Simulation summary

When SiMe3(NEt2) adsorbed on amorphous SiO2 with 4.1 F per nm² (molecular adsorption, coverage 0.69 nm⁻²) is calculated with rev-vdW-DF2//r²SCAN+rVV10 (remark: not checked against measurements; one small patch, and a learned potential made the glass; the surface is metastable, as it has a lower form), the adsorption energy, negative when adsorption is favourable is -0.57 eV. When an O atom (neighbours Ga at 1.88 Å (which has 4 O), Zn at 2.02 Å (4 O), Zn at 2.04 Å (4 O), In at 2.23 Å (3 O); 4.66 Å from the defect) at an O vacancy holding one H (charge 0; as H on metal; the missing O was bonded to 3 In and 1 Ga; nearest metals Ga at 1.9 Å, In at 2.6 Å, In at 2.6 Å, In at 3.2 Å and Ga at 3.2 Å) in a-InGaZnO$_4$ (low density, 5.53 g/cc) is calculated with LAK on r²SCAN geometries (remark: not checked against measurements; a learned potential made the glass; this form is never the stable one in HSE06), the isotropic ¹⁷O hyperfine constant a$_{iso}$ is -52.4 MHz, the smallest-magnitude principal value of the ¹⁷O hyperfine tensor is -39.3 MHz, the intermediate-magnitude principal component of the oxygen-17 hyperfine interaction is -39.7 MHz and the largest-magnitude principal value of the ¹⁷O hyperfine tensor is -78.0 MHz.